{"compound": "InGaAl₂N₄", "space_group": "P4̄m2", "system": "temperature: 300", "method": "Boltzmann equation in PET-MAD, on a structure that the potential relaxed and DFT didn't", "average phonon thermal conductivity at 300 K from Boltzmann transport with an ML potential [W/(m K)]": 96.30, "κ_L along the highest-κ_L direction (BTE, MLIP, 300 K) [W/(m K)]": 118.27, "lowest principal lattice thermal conductivity (LTC) at 300 K from a phonon BTE calculation with a machine learning potential (MLP) [W/(m K)]": 52.36, "lattice thermal conductivity anisotropy ratio κ_max/κ_min at 300 K (BTE, machine-learned potential)": 2.26, "direction-averaged LTC in the isotopically pure limit at 300 K (MLP-based phonon BTE) [W/(m K)]": 98.71, "MLIP-BTE average phonon linewidth normalized by frequency at 300 K [%]": 0.30}
{"compound": "CaTi₃N₄", "space_group": "P6₃/mmc", "method": "r2SCAN, for the best-conducting or the mean polarisation", "remark": "above a zero of ε1 at 0.40 eV that is too damped to count", "energy ħω_pl of the lowest plasma resonance (highest-conductivity or mean polarisation) [eV]": 13.21}